Calculated properties

| Crystal | Symmetry | Theory | Remark | ΔE_mix vs. P-4m2 HfZr3O8 and P-4m2 HfTi3O8 [meV per atom] |
|---|---|---|---|---|
| HfZr2TiO8 | Pmm2 | LDA+U | doubtful: the cell and its end members may not have kept one structure | 17.64 |